Computed values

Q: What does DFT-PBEsol give for $\mathrm{Al_{As}}^{×}$ (site 1 of 5) in In$_2$GaAl$_2$As$_5$ (Imm2) (30-atom simulation cell) (remark: doubtful: the moment doesn't fit the electron count, so bands are partly filled on this k-mesh)?
A: The total magnetic moment per cell is 0.793 μ_B and the largest single-site spin moment (m$_{max}$) is 0.114 μ_B.

Q: What does DFT-r2SCAN give for $\mathrm{Zr_{Ca}}$ in ordered Sr$_{0.5}$Ca$_{0.5}$Si$_2$ (I$\bar{4}$m2) (site fraction 1/5)?
A: The ΔE$_{sub}$ is 0.7 eV.

Q: What does WC give for Al substituting for Pt (12-fold site) in SrPt3P (C2/m) (1 in 18)?
A: The DOS near E$_F$ (about ±0.4 eV) is 0.401 states/eV per atom.

Q: What does PET-MAD-S 1.6 (machine-learned potential) give for Mg3BeC2 (Pn-3m)?
A: The largest normal-mode wavenumber at the simulation cell's Brillouin-zone center is 593.7 cm-1.

Q: What does DFT-HSE06 give for a (11$\bar{2}$0)-oriented Ir$_2$Rh$_7$ surface (P$\bar{3}$1m) (t$_{film}$ = 7.0 Å)?
A: The work function is 4.8 eV.

Task: estimate the TASK result for a (0001)-oriented Mg$_6$Ir$_2$Ag surface (P$\bar{3}$m1) (t$_{film}$ = 8.5 Å).
Answer: DOS near E$_F$ (about ±0.2 eV) 0.265 states/eV per atom

Q: What does WC give for $\mathrm{S_{P}}$ (site 2 of 3) in Al$_7$P$_3$AsSb$_3$ (R3m) (site fraction 1/9) (remark: doubtful)?
A: The total magnetic moment per cell is 0.226 μ_B and the largest single-site spin moment (m$_{max}$) is 0.010 μ_B.

Q: What does HSE12s give for the (10-10) surface of Hf2CuZn6 (P-3m1) (9.2 Å film)?
A: The calculated E$_{gap}$ is 0.0 eV.

Q: What does HSE12 give for $\mathrm{V_{Ge}}^{×}$ (site 1 of 2) in LuGe$_2$TaO$_8$ (I$\bar{4}$) (24-atom simulation cell)?
A: The calculated maximum bandgap in the neighbourhood of the Fermi energy is 3.442 eV, the calculated energy gap between occupied and unoccupied states is 3.442 eV, the total magnetic moment per cell is 4 μ_B and the largest single-site spin moment (m$_{max}$) is 0.801 μ_B.

Task: estimate the r2SCAN+D3(BJ) result for a neutral Na vacancy in Na2ThF6 (P321) (27-atom cell, from the pure elements).
Answer: ΔE$_f$ 7.4 eV

Task: estimate the DFT-r2SCAN result for Ta substituting for Zr in ScZrRuFe (F-43m) (1 in 8) (remark: doubtful).
Answer: ΔE$_{sub}$ -0.2 eV

Q: What does DFT-r2SCAN give for CrCo$_5$As (P4/mmm) (remark: doubtful)?
A: The DOS near E$_F$ (about ±0.4 eV) is 0.887 states/eV per atom, the DOS spin polarization near E$_F$ is -73.79 % and the largest single-site spin moment (m$_{max}$) is 2.426 μ_B.